glassy TiO (atomic ratio Ti:O = 33.3:66.7), hafnium dopant on a titanium site (Hf_Ti)
functional: hybrid DFT (HSE06)
remark: this method failed its lab check; a learned potential made the glass; the carrier often lies away from the defect
site-to-site standard deviation of the ε(0/-1) transition level relative to the valence band maximum: 0.09 eV

glassy LaO (atomic ratio La:O = 40:60), phosphorus dopant on an oxygen site (P_O)
functional: hybrid DFT (HSE06)
remark: this method failed its lab check; a learned potential made the glass
site-to-site standard deviation of the ε(+1/0) transition level relative to the valence band maximum: 0.13 eV
site-to-site standard deviation of the ε(0/-1) transition level relative to the valence band maximum: 0.15 eV
site-to-site standard deviation of the ε(+1/-1) transition level relative to the valence band maximum: 0.09 eV

glassy AlO (atomic ratio Al:O = 40:60), lanthanum dopant on an aluminum site (La_Al)
functional: hybrid DFT (HSE06)
remark: this method failed its lab check; a learned potential made the glass; the carrier often lies away from the defect
site-to-site standard deviation of the ε(+1/0) transition level relative to the valence band maximum: 0.22 eV

amorphous InGaZnO4, Al on Ga's site
functional: hybrid DFT (HSE06)
remark: this method failed its lab check; a learned potential made the glass
site-to-site standard deviation of the ε(+1/0) transition level relative to the valence band maximum: 0.25 eV